Compound & Symmetry & Functional & Computed least direct gap [eV] & Computed band gap with spin-orbit coupling [eV] \\
\hline
In2SSe & P3m1 & HSE & 1.85 & 0.93 \\